DFT results

At the ωB97X-D3(BJ) level, gaseous MoCl3(NCMe) (name: (acetonitrile)trichloromolybdenum) shows a Hirshfeld spin population on the acetonitrile ligand of 0.11.